PbCl2 (P21/m), +1.5% equibiaxial strain in (100) by HSE06 → longest distance from Pb to its first shell of neighbours 3.115 Å, strain normal to the (100) plane -1.483 %